Compound & Space group & Theory & Mass density [g cm⁻³] & Decomposition energy (negative if stable) [meV per atom] & Cohesive energy [eV per atom] & Electronic DOS g(E_F) [per eV per atom] \\
\hline
orthorhombic SrCo2H6 & #51 & DFT-r2SCAN & 4.35 & 27 & 3.06 & 0.15 \\